Computed values

trigonal GeSiC (P-3m1), neutral antisite silicon on the carbon sublattice, 24-site supercell by vdW-DF-cx => electronic DOS in a window of about ±0.4 eV centered on the Fermi energy 0.101 states/eV per atom
trigonal CoNiCu2 (P3m1) by optB88-vdW => electronic DOS in a window of about ±0.4 eV centered on the Fermi energy 0.884 states/eV per atom, spin polarization P close to the Fermi level -55.92 %, largest on-site spin moment 1.559 Bohr magnetons
TiIrSi (Pnma) by TASK => electronic DOS in a window of about ±0.4 eV centered on the Fermi energy 0.580 states/eV per atom
monoclinic MgNi2O4 (C2/m), zinc on the nickel site (site 1 of 3), sublattice concentration 1/8 by r2SCAN meta-GGA (remark: doubtful: the average over energy may be far from the value at the Fermi level itself, and can even change the other way) => electronic DOS in a window of about ±0.4 eV centered on the Fermi energy 0.162 states/eV per atom
rock-salt TiN (Fm-3m), Sb substituting for Ti, 1 in 27 by AM05 => electronic DOS in a window of about ±0.4 eV centered on the Fermi energy 0.402 states/eV per atom
monoclinic TlAuSe (C2/m), phosphorus on the selenium site, sublattice concentration 1/12 by WC => electronic DOS in a window of about ±0.4 eV centered on the Fermi energy 0.186 states/eV per atom
orthorhombic Zr3NbC4 (Cmmm), boron on the carbon site (next to 2 Nb and 4 Zr), B doping level: 12.5% by HSE06 hybrid DFT => electronic DOS in a window of about ±0.4 eV centered on the Fermi energy 0.145 states/eV per atom
monoclinic Cr5S8 (C2/m), selenium on the sulfur site (site 2 of 3), sublattice concentration 1/16 by r2SCAN+rVV10 (remark: not the ground state) => electronic DOS in a window of about ±0.4 eV centered on the Fermi energy 0.281 states/eV per atom, spin polarization P close to the Fermi level 93.75 %, total magnetic moment per cell 28 Bohr magnetons, largest on-site spin moment 2.969 Bohr magnetons